Calculated properties

PdPb2 (space group I4/mcm), +4.5% biaxial strain in the (001) plane | PET-OMat-S (machine-learned potential) | energy relative to the unstrained cell: 18.01 meV/atom | mean in-plane stress, positive in tension: 2.637 GPa
cassiterite (tin(IV) oxide), uniaxial strain ∥ [001]: +1.5% | DFT-PBEsol | lowest optical phonon at the zone centre (negative if imaginary): 106.7 cm⁻¹